crystal, space group, case, functional, surface energy [J m-2]
wolframite-type MgWO4, P2/c, "(001) surface, 7.4 Å film", PET-MAD-S 1.6 (machine-learned potential), 1.3